1. YRu2Al2B in P4/mmm: r2SCAN reflectivity at 450 nm 36 %, reflectivity at 550 nm 39 %, reflectivity at 633 nm 41 %, reflectivity at 650 nm 42 %
2. orthorhombic Ti2TaW in No. 74: r2SCAN reflectivity at 450 nm 48 %, reflectivity at 550 nm 49 %, reflectivity at 633 nm 53 %, reflectivity at 650 nm 55 %
3. CsMg4Mn6O15 in Im-3m: r²SCAN+U reflectivity at 450 nm 16 %, reflectivity at 550 nm 10 %, reflectivity at 633 nm 8 %, reflectivity at 650 nm 7 %
4. tetragonal Ho2InGe2 in No. 127: r2SCAN reflectivity at 450 nm 53 %, reflectivity at 550 nm 50 %, reflectivity at 633 nm 59 %, reflectivity at 650 nm 59 %
5. orthorhombic Cu2GaAl2 in No. 59: r2SCAN reflectivity at 450 nm 66 %, reflectivity at 550 nm 63 %, reflectivity at 633 nm 59 %, reflectivity at 650 nm 59 %
6. tetragonal TaNb2Mo in No. 139: r2SCAN reflectivity at 450 nm 56 %, reflectivity at 550 nm 54 %, reflectivity at 633 nm 57 %, reflectivity at 650 nm 58 %
7. rhombohedral LaMgAu4In2 in No. 166: r2SCAN reflectivity at 450 nm 60 %, reflectivity at 550 nm 63 %, reflectivity at 633 nm 66 %, reflectivity at 650 nm 67 %
8. rhombohedral Gd2AuAl6Si4 in No. 166: r2SCAN reflectivity at 450 nm 48 %, reflectivity at 550 nm 47 %, reflectivity at 633 nm 49 %, reflectivity at 650 nm 49 %
9. hexagonal RhSb in No. 194: r2SCAN reflectivity at 450 nm 40 %, reflectivity at 550 nm 52 %, reflectivity at 633 nm 55 %, reflectivity at 650 nm 56 %
10. tetragonal RhIrPt6 in No. 123: r2SCAN reflectivity at 450 nm 74 %, reflectivity at 550 nm 77 %, reflectivity at 633 nm 79 %, reflectivity at 650 nm 80 %
11. Y3Ni4Ge4 in Immm: r2SCAN reflectivity at 450 nm 47 %, reflectivity at 550 nm 43 %, reflectivity at 633 nm 48 %, reflectivity at 650 nm 49 %
12. tetragonal SrAg2Al2 in No. 129: r2SCAN reflectivity at 450 nm 64 %, reflectivity at 550 nm 71 %, reflectivity at 633 nm 74 %, reflectivity at 650 nm 73 %
13. orthorhombic Zn4Ga9Al11 in No. 65: r2SCAN reflectivity at 450 nm 90 %, reflectivity at 550 nm 89 %, reflectivity at 633 nm 85 %, reflectivity at 650 nm 85 %
14. orthorhombic ZrNbMo14 in No. 65: r2SCAN reflectivity at 450 nm 59 %, reflectivity at 550 nm 60 %, reflectivity at 633 nm 61 %, reflectivity at 650 nm 62 %
15. Pd2Cu3 in P4/mmm: r2SCAN reflectivity at 450 nm 57 %, reflectivity at 550 nm 62 %, reflectivity at 633 nm 65 %, reflectivity at 650 nm 66 %
16. monoclinic TaPd8Au2 in No. 12: r2SCAN reflectivity at 450 nm 60 %, reflectivity at 550 nm 65 %, reflectivity at 633 nm 66 %, reflectivity at 650 nm 66 %